First-principles data

Calculations on the neutral Cu interstitial (Cu_i) in monoclinic Mg2ZnN2 [C2/m, #12] (40 atoms/cell) with HSE06 yield a calculated largest gap near EF of 1.113 eV and a calculated E_gap (HOMO-LUMO) of 0.000 eV.
Calculations on FeTi2Si2 [P4/mbm] with PBEsol yield a magnetic moment of 0.16 Bohr magnetons per atom.
Calculations on a neutral Sn-on-Si antisite (site 5 of 5) in Si5GeSn4 [Imm2] (30-atom cell, from the pure elements) with r2SCAN+SOC (remark: doubtful: it includes the strain energy of another functional's geometry) yield a formation enthalpy of -0.04 eV.
With HSE06, we obtain for a neutral B-on-Ga antisite defect (B_Ga) (site 1 of 4) in rhombohedral Ga4BAs3Sb2 [R3m, #160] (pure-element reservoirs, 40-atom supercell) (remark: doubtful: it includes the strain energy of another functional's geometry) a formation enthalpy of 2.03 eV.
Calculations on Ga substituting for Sn (Ga_Sn) in monoclinic Au5Ag5Sn2 [C2/m, #12] (substituted fraction x = 1/6) with PBEsol yield an electronic density of states near the Fermi level (within about 0.4 eV) of 0.292 states/eV per atom.
Calculations on Ca substituting for Mg (Ca_Mg) (site 2 of 3) in tetragonal Mg6LaCu2 [P4/mmm, #123] (substituted fraction x = 1/24) with r2SCAN yield a unit-cell parameter a of 4.352 Å, a unit-cell edge length c of 10.54 Å, an average distance from the dopant site to its 12 nearest neighbors of 3.266 Å and a change in average atomic volume of 1.960 %.
With PBEsol, we obtain for Sn substituting for Al (Sn_Al) in monoclinic Al2B5N7 [C2, #5] (substituted fraction x = 1/6) an energy of substitution of 7.49 eV.
With HSEsol, we obtain for Hf substituting for Sc (Hf_Sc) (next to 7 Ga) in orthorhombic Sc4PdGa3 [Pmm2, #25] (substituted fraction x = 1/16) an electronic density of states near the Fermi level (within about 0.4 eV) of 0.531 states/eV per atom.
With r2SCAN, we obtain for Cd substituting for Sc (Cd_Sc) in tetragonal ScGeTaO6 [P42nm, #102] (substituted fraction x = 1/4) a unit-cell parameter a of 4.665 Å, a unit-cell edge length c of 9.182 Å, an average distance from the dopant site to its 6 nearest neighbors of 2.211 Å and a change in average atomic volume of 1.204 %.
With optB88-vdW, we obtain for a neutral Zr-on-Ru antisite defect (Zr_Ru) in cubic ZrRuIrAl [F-43m, #216] (32 atoms/cell) (remark: doubtful: the moment doesn't fit the electron count, so bands are partly filled on this k-mesh) a total magnetic moment per cell of 2.385 Bohr magnetons and a maximum atom-resolved spin moment of 0.965 Bohr magnetons.
With r2SCAN+SOC, we obtain for As substituting for Sb (next to 2 Sb and 4 Sn) in SnSb3 [Pmm2] (1 in 24) (remark: doubtful: the cells may differ in a second way, such as a distortion that only some of them made, so their differences needn't come from the stated change) an electronic density of states near the Fermi level (within about 0.4 eV) of 0.433 states/eV per atom.
With rVV10, we obtain for InCrS3 [Cmc21] an effective mass of electrons of 1.04 m_e.
With PBEsol, we obtain for Y6Ni2Li3CuAl6 [P-6] a theoretical density of 4.291 g/cm^3, an average nearest-neighbor distance of 2.704 Å, a unit-cell parameter a of 6.977 Å, a unit-cell edge length c of 8.234 Å, a mean bond length at the Cu site for 9-fold coordination of 2.849 Å and a mean bond length at the Li site for 9-fold coordination of 2.919 Å.
Calculations on a (111)-oriented film of CmPd3 (approximately 7 Å thick) with HSE06 (remark: not the ground state) yield a vacuum work function of 3.91 eV.
Calculations on a trigonal ordered Rb0.5K2.5P(11-20) slab [P3m1, #156] (film thickness 11.3 Å) with HISS yield an ionization potential (IP) of 2.41 eV.
Calculations on a neutral P vacancy (5-fold site) in Sr2Cu4GeP3 [P-4m2] (40-atom cell, from the pure elements) with r2SCAN yield a formation enthalpy of 2.72 eV.